First-principles data

Task: estimate the r²SCAN result for half-Heusler ZrCoBi (uniaxial strain ∥ [110]: +2%).
Answer: volume 19.9 Å³ per atom

Q: What does SG4 give for orthorhombic TaNb2Co2Mo in Cmmm (remark: without LO-TO splitting)?
A: The top optical phonon is 263 cm⁻¹.

Task: estimate the LDA result for Al3As2Sb in P3m1 (remark: without LO-TO splitting).
Answer: top optical phonon 375 cm⁻¹

Q: What does HSE06 give for hexagonal K2NaBi in P63/mmc (-1% biaxial strain parallel to (0001))?
A: The strain normal to the (0001) plane is 0.477 %.

Q: What does GGA-PBEsol give for monoclinic YCuAg in C2/m?
A: The density of states within about 0.2 eV of the Fermi level is 0.507 states/eV per atom, the Drude plasma energy (mean over directions) is 4.208 eV and the resistivity times mean free path, ρλ (mean over directions) is 15.09 10⁻¹⁶ Ω m².

Q: What does r²SCAN give for orthorhombic K2VCl3F in Immm (remark: not the ground state)?
A: The net moment is 0.43 μB per atom.

Q: What does HISS give for rhombohedral Ga5P3Sb2 in R3m?
A: The calculated band gap is 0.79 eV.

Task: estimate the PET-OMAD-S (machine-learned potential) result for Cu2HgSiSe4 in I-42m (remark: without LO-TO splitting).
Answer: top optical phonon 401 cm⁻¹

Q: What does GGA-PBEsol give for orthorhombic SnHf3O8 in Immm?
A: The calculated smallest direct gap is 2.677 eV.

Task: estimate the HSE06+D3(BJ) result for monoclinic Sb3GaSeS3Te2 in Cm (remark: doubtful: it includes the strain energy of another functional's geometry).
Answer: energy of mixing from Sb3GaSe4Te2 and Sb3GaS4Te2 in the Cm structure -1.307 meV/atom

Q: What does r²SCAN give for monoclinic Co2SbAsSe2 in P21 (with the lattice vectors of Co2SbAsS2)?
A: The calculated band gap is 0.67 eV.

Task: estimate the GGA-PBEsol result for cubic Ta2WTi in F-43m.
Answer: elastic constant C44 68.04 GPa, Poisson's ratio (Hill average) 0.363, longitudinal speed of sound in a polycrystal 4.428 km/s, transverse speed of sound in a polycrystal 2.052 km/s and elastic Debye temperature 269.5 K